Simulation summary

- SeTeW [P3̄m1], neutral Se antisite on the W site, 24-atom cell, μi = μi(pure element): r2SCAN+rVV10 (remark: doubtful: it includes the strain energy of another functional's geometry) E_f 3.76 eV
- marcasite-type RuAs2 [Pnnm], neutral As-on-Ru antisite, 24-atom cell, Ru-rich: GGA-PBEsol (remark: doubtful: it includes the strain energy of another functional's geometry) E_f 4.21 eV